Simulation summary

When gaseous Rh(chd) (name: (1,3-cyclohexadiene)rhodium) is calculated with r²SCAN-D4//ωB97X-D3(BJ) (remark: not checked against measurements), the vertical ionization potential is 5.89 eV, the adiabatic ionisation energy is 5.73 eV, the EA_vert is 0.54 eV, the adiabatic electron affinity (EA_a) is 0.62 eV and the vertical detachment energy of the anion is 0.62 eV.
When S on As's site in CuAu-I ordered InGaAs2 (P-4m2) (In and Ga in alternate (001) planes (the real alloy is mostly random), charge +1, atom: As with 2 Ga at 2.48 Å and 2 In at 2.61 to 2.64 Å, 4.1 Å from the defect) is calculated with HSE06 ΔSCF on r²SCAN geometries (remark: such values missed their lab check; one k-point can split like atoms by about 0.3 eV), the As 3d BE shift vs. pristine crystal is 0.28 eV.
When cleavage through a sheet of Zn on Al sites in the (111) plane of Al (Fm-3m) (3.63 Zn per nm² or 1 per 4 primitive cells of the plane, neutral cell, cut between atomic planes 2.30 Å apart) is calculated with PBEsol on rescaled r²SCAN geometries (remark: not checked against measurements), the W$_{sep}$(with Zn) − W$_{sep}$(pure) per Zn atom for rigid cleavage is -0.07 eV, the ideal cleavage strength (rigid separation, estimated at the opening where the r2SCAN stress peaks) is 12.2 GPa and the peak traction change Δσ$_{max}$/σ$_{max}$,0 relative to the pure crystal (estimated at the r²SCAN peak opening) is 0.2 %.
We ran DFT-LDA on rock salt-type AlN:Cr (33.3% of cations) (zero pressure, one Al$_{32}$Cr$_{16}$N$_{48}$ SQS) (remark: the same calculation in r2SCAN+rVV10 missed its lab check; a structure has almost no gap, so the k-mesh may be too coarse; a structure wasn't relaxed in its final electronic state; an electronic state is unsure; sensitive to the k-mesh or electronic state) and found that its total energy difference with respect to the wurtzite phase is -207.2 meV per formula unit.
We ran ωB97M-V/SMD//B3LYP-D4 on the intermediate in the aqueous cleavage of the Si-O bond of Si(OH)3-OSi(OH)3 (a cluster model of SiO2) by two HF (3 further explicit waters, etchant at 1 mol/L, its parts already together, associative path; at this point: adduct) and found that its WBI(Si–O_leaving) is 0.55, its q$_{IAO}$(central Si) is 1.92 e, its partial charge on the leaving oxygen from intrinsic atomic orbital analysis is -1.05 e and its new-bond Si–F Wiberg index is 0.49.
When the aqueous cleavage of the Ga-As bond of GaCl2(H2O)-AsH2 (a cluster model of GaAs) by water (3 further explicit waters, in pure water, hydrolysis) is calculated with ωB97M-V/SMD//B3LYP-D4 (remark: this method missed its lab check; includes the metal's uptake of water; the metal may hold too few waters), the ΔG of the reactant complex vs. separated reactants (25 °C) is -2.1 kJ/mol, the Gibbs free energy of the first transition state (H transfer) relative to the separated reactants at 25 °C is 66.0 kJ/mol, the Gibbs energy of the reaction intermediate referenced to the infinitely separated reactants (bond still intact, nothing newly coordinated to the metal except water, 25 °C) is 35.9 kJ/mol, the ΔG‡(TS2) with respect to the separated reactants for Ga–As bond scission at 25 °C is 48.8 kJ/mol and the G(product complex) − G(separated reactants) at 25 °C is 4.3 kJ/mol.
We ran harmonic transition-state theory on rev-vdW-DF2 on the reaction SiF* + H* → HF* + Si* on Mo/Si-terminated tetragonal MoSi2(110) (remark: this method missed its lab check on barriers; a lower path, on which other bonds change too, may exist) and found that its 200 °C forward rate constant per site at unit coverages, log10(k/s⁻¹) is -7.7, its 300 °C forward rate constant per site at unit coverages, log10(k/s⁻¹) is -4.1, its 400 °C forward rate constant per site at unit coverages, log10(k/s⁻¹) is -1.5 and its log10(k$_{rev}$/s⁻¹) at 300 °C, per site at unit coverages is 5.7.
When a substitutional Mg impurity (Mg$_\text{C}$) in cubic diamond (carbon) (charge -2, defect conc. 1E20 cm-3, w/o free-carrier scattering) is calculated with r²SCAN + T-matrix and Boltzmann transport (remark: this method missed its lab check on dopants that give free carriers), the relative decrease in lattice thermal conductivity κ$_L$ at 300 K is 72 % and the 1/κ$_{defective}$ − 1/κ$_{pristine}$ at 300 K is 1.1 m K/kW.
We ran r2SCAN meta-GGA on the C–Li complex (C$_\text{O}$–Li$_\text{i}$) in monoclinic gallia (minimum-energy configuration at every charge state) (remark: not checked against measurements) and found that its V$_{rel}$ (q = +1, E$_F$ = VBM) is 10.9 Å³, its Ω$_{rel}$ for q = +1 with E$_F$ at the conduction-band minimum is 18.1 Å³, its strain derivative of the defect formation energy, dE_f/dε, for biaxial tension in the (001) plane, q = +1, E$_F$ at the VBM is -362 meV/% and its formation energy strain slope, uniaxial tension ∥ [100], q = +1, E$_F$ − E$_{VBM}$ = 0 is -174 meV/%.
We ran LAK on r²SCAN geometries on a Ga atom (bonded to 4 O; 3.67 Å from the defect) at an O vacancy holding one H (charge +1; as H on metal; the missing O was bonded to 3 In and 1 Zn; nearest metals In at 1.8 Å, In at 2.5 Å, In at 2.8 Å, In at 2.9 Å and Zn at 3.0 Å) in low-density amorphous structure of InGaZnO$_4$ at 5.53 grams per cubic centimetre (remark: such values missed their lab check; a learned potential made the glass) and found that its quadrupole interaction constant C_Q of the ⁷¹Ga nucleus is -14.3 MHz.
When a freestanding 1.4-nm-thick (111)-oriented thin film of cobalt (Fm$\bar{3}$m) (7 atomic layers thick, [10$\bar{1}$] transport direction, T = 300 K) is calculated with r²SCAN on rescaled PBEsol geometries (remark: not checked against measurements), the width-normalized ballistic conductance at ΔE$_F$ = -0.2 eV is 21.1 G₀/nm, the width-normalized ballistic conductance at ΔE$_F$ = -0.1 eV is 21.0 G₀/nm, the width-normalized ballistic conductance at ΔE$_F$ = +0.1 eV is 21.5 G₀/nm and the width-normalized ballistic conductance at ΔE$_F$ = +0.2 eV is 21.3 G₀/nm.
When the gas-phase reaction CF3C(O)CCOH → CF3C(O)CCO + H is calculated with optB88-vdW//PBE0-D3(BJ) (remark: not checked against measurements), the reaction enthalpy at 298 K is 263.1 kJ/mol.
We ran r²SCAN+rVV10 on a surface Mo atom (bonded to H and 10 Mo, and to Si of the adsorbate; level with the adsorbate-free surface's top heavy atom; one of 4 alike) beside the adsorbed product of the step Si2H6 → SiH3* + SiH3* on Mo(110) (clean surface) (coverage 0.89 × 10¹⁴ cm⁻²) (remark: the product may have lower forms) and found that its Mo-H bond distance is 1.85 Å, its min. Mo-Mo bond distance is 2.71 Å, its Mo-Mo bond length (max) is 3.17 Å and its Mo(surface)-Si(adsorbate) bond distance is 2.53 Å.
When gaseous RuO(OH)2 (name: dihydroxooxoruthenium) is calculated with binary-encounter-Bethe (BEB) theory on Hartree-Fock orbitals with an ωB97M-V threshold (remark: not checked against measurements; Hartree-Fock's electronic state may differ from DFT's; a ground state's spin is unsure), the electron-impact TICS at 10 eV is 0.0137 Å², the electron-impact TICS at 12 eV is 0.107 Å², the electron-impact TICS at 15 eV is 0.626 Å², the electron-impact TICS at 20 eV is 2.22 Å², the electron-impact TICS at 30 eV is 5.04 Å² and the electron-impact TICS at 50 eV is 7.75 Å².
We ran HSE06 ΔSCF on r²SCAN geometries on As substituting for Al (As$_\text{Al}$) in α-aluminium oxide (charge +2, atom: Al with 6 O at 1.81 to 2.06 Å, 2.7 Å from the defect) (remark: such values missed their lab check, which had only other elements) and found that its Al 2p BE shift vs. pristine crystal is 1.11 eV.
We ran r2SCAN meta-GGA on MnP-type NiSi(010) with one surface Si vacancy per cell (A = 114 Å² per surface cell) (remark: not checked against measurements) and found that its k∥-conserving fraction of electron reflection is 0.63 and its fraction of electrons reflected into a different band is 0.43.